Calculated properties

| Compound | Case | Functional | Remark | Result |
|---|---|---|---|---|
| W((CH3)3CN)2 adsorbed on Si-terminated tetragonal WSi2(112) | - | rev-vdW-DF2 | - | shortest bond from adsorbate W to surface W 2.48 Å; minimum bond length from adsorbed-species tungsten to surface silicon 2.52 Å; minimum bond length from adsorbed-species nitrogen to surface silicon 1.79 Å; longest carbon-carbon bond length in the adsorbate 1.54 Å; longest W-N bond length in the adsorbate 1.95 Å; C–N bond distance in the adsorbate 1.48 Å |
| isolated system of one neutral helium atom and one neutral yttrium atom | lowest state found, E(AB) − E(A) − E(B) | scalar-relativistic LDA | not checked against measurements | V(r = 0.3 Å) 703.6 eV; V(r = 0.35 Å) 508.4 eV; V(r = 0.4 Å) 375.2 eV; V(r = 0.45 Å) 279.7 eV; V(r = 0.5 Å) 210.5 eV; V(r = 0.6 Å) 123.6 eV |
| amorphous In2O3 (a-In2O3) | O atom (bonded to 4 In; 2.77 Å from the defect) at an O vacancy (charge +2; the missing O was bonded to 3 In; nearest metals In at 2.5 Å, In at 2.7 Å, In at 2.8 Å, In at 2.9 Å and In at 3.6 Å) | LAK on r2SCAN geometries | such values missed their lab check; a learned potential made the glass | ¹⁷O quadrupolar coupling constant C_Q 2.47 MHz |
| Pca21-phase HfO2 in which Zr fills adjacent cation planes normal to a in turn, on 25% of the cation sites | stress-free conditions, Hf24Zr8O64 computational cell, 32 formula units reversing polarization by the lowest-barrier unconstrained path located | r2SCAN+rVV10 | - | volume per cation site at the transition state 33.01 Å³; calculated band gap (at the transition state) 4.7 eV |